In<sub>3</sub>AsSb<sub>2</sub> (I-4m2) / LAK (remark: doubtful: it includes the strain energy of another functional's geometry) / formation energy per atom -0.34 eV per atom
PdPt<sub>2</sub>Al<sub>3</sub> (P4/mmm) / DFT-r2SCAN / formation energy per atom -0.96 eV per atom